{"compound": "ScTiCo2", "space_group": "Fm-3m", "system": "(311) surface", "method": "r2SCAN meta-GGA", "surface energy γ [J m⁻²]": 2.39}
{"compound": "ZrIrP", "space_group": "P-6m2", "system": "(10-11) surface", "method": "r2SCAN meta-GGA", "surface energy γ [J m⁻²]": 1.34}
{"compound": "Co₂Mn₂N(001) surface", "space_group": "P4/mmm, #123", "method": "r2SCAN meta-GGA", "surface energy γ [J m⁻²]": 1.56}
{"compound": "LaAgSn", "space_group": "P63mc", "system": "(10-13) surface", "method": "r2SCAN meta-GGA", "surface energy γ [J m⁻²]": 1.04}
{"compound": "MoTiB₂(013) surface", "space_group": "Amm2, #38", "method": "r2SCAN meta-GGA", "surface energy γ [J m⁻²]": 3.61}
{"compound": "ZnLa₃(221) surface", "space_group": "Pm3̄m, #221", "method": "r2SCAN meta-GGA", "surface energy γ [J m⁻²]": 0.73}
{"compound": "Cd₂Pd₃Zr(0001) surface", "space_group": "P3̄m1, #164", "method": "r2SCAN meta-GGA", "surface energy γ [J m⁻²]": 1.07}
{"compound": "Zn₃V(110) surface", "space_group": "Pm3̄m, #221", "method": "r2SCAN meta-GGA", "surface energy γ [J m⁻²]": 2.04}
{"compound": "MoHfSi(112̄0) surface", "space_group": "P6̄2m, #189", "method": "r2SCAN meta-GGA", "surface energy γ [J m⁻²]": 2.46}
{"compound": "ZnNb(001) surface", "space_group": "P4/mmm, #123", "method": "r2SCAN meta-GGA", "surface energy γ [J m⁻²]": 2.10}
{"compound": "Cu3Au-type Ir₃V(111) surface", "method": "r2SCAN meta-GGA", "surface energy γ [J m⁻²]": 2.75}
{"compound": "Sn₂Ir₂NbSb(0001) surface", "space_group": "P3m1, #156", "method": "r2SCAN meta-GGA", "surface energy γ [J m⁻²]": 0.48}
{"compound": "AlCu₃(112) surface", "space_group": "I4/mmm, #139", "method": "r2SCAN meta-GGA", "surface energy γ [J m⁻²]": 1.49}
{"compound": "Tl₂CoZr₆(112̄0) surface", "space_group": "P6̄2m, #189", "method": "r2SCAN meta-GGA", "surface energy γ [J m⁻²]": 1.41}
{"compound": "antiperovskite Ba3SnO", "space_group": "Pm-3m", "system": "(110) surface, another cut", "method": "DFT (PBE)", "surface energy γ [J m⁻²]": 0.73}
{"compound": "PdCoP(111) surface", "space_group": "P4/nmm, #129", "system": "ISPIN = 1", "method": "r2SCAN meta-GGA", "surface energy γ [J m⁻²]": 1.54}
{"compound": "cubic Ag2O", "space_group": "Pn-3m", "system": "(221) surface", "method": "DFT (PBE)", "surface energy γ [J m⁻²]": 0.49}
{"compound": "B2 PdY(111) surface", "method": "r2SCAN meta-GGA", "surface energy γ [J m⁻²]": 1.25}
{"compound": "IrNiNb(103) surface", "space_group": "Imm2, #44", "system": "ISPIN = 1", "method": "r2SCAN meta-GGA", "surface energy γ [J m⁻²]": 2.54}
{"compound": "YHBr(0001) surface", "space_group": "R3̄m, #166", "method": "r2SCAN+rVV10", "surface energy γ [J m⁻²]": 0.12}
{"compound": "Ru₂CeB₂C(103) surface", "space_group": "I4/mmm, #139", "method": "r2SCAN meta-GGA", "surface energy γ [J m⁻²]": 1.95}
{"compound": "MoYC₂(001) surface", "space_group": "Pnma, #62", "method": "r2SCAN meta-GGA", "surface energy γ [J m⁻²]": 1.77}
{"compound": "CdAu₃(114) surface", "space_group": "I4/mmm, #139", "method": "r2SCAN meta-GGA", "surface energy γ [J m⁻²]": 0.83}
{"compound": "Ni₂YGe₂(114) surface", "space_group": "I4/mmm, #139", "system": "ISPIN = 1", "method": "r2SCAN meta-GGA", "surface energy γ [J m⁻²]": 1.48}
{"compound": "PdRhY₂(111) surface", "space_group": "Fm3̄m, #225", "method": "r2SCAN meta-GGA", "surface energy γ [J m⁻²]": 1.29}
{"compound": "ordered W₀.₅Mo₀.₅B(015) surface", "space_group": "Amm2, #38", "method": "r2SCAN meta-GGA", "surface energy γ [J m⁻²]": 2.94}
{"compound": "Cu₂HfSc(331) surface", "space_group": "Fm3̄m, #225", "method": "r2SCAN meta-GGA", "surface energy γ [J m⁻²]": 1.73}
{"compound": "ThRu2", "space_group": "Fd-3m", "system": "(100) surface", "method": "r2SCAN meta-GGA", "surface energy γ [J m⁻²]": 1.72}
{"compound": "InMgSc(0001) surface", "space_group": "P3m1, #156", "system": "alternative termination", "method": "r2SCAN meta-GGA", "surface energy γ [J m⁻²]": 0.99}
{"compound": "ZnZr(110) surface", "space_group": "Pm3̄m, #221", "method": "r2SCAN meta-GGA", "surface energy γ [J m⁻²]": 1.86}
{"compound": "Ru₂Lu(111) surface", "space_group": "Fd3̄m, #227", "method": "r2SCAN meta-GGA", "surface energy γ [J m⁻²]": 2.20}
{"compound": "NiY(110) surface", "space_group": "Pm3̄m, #221", "system": "ISPIN = 1", "method": "r2SCAN meta-GGA", "surface energy γ [J m⁻²]": 1.18}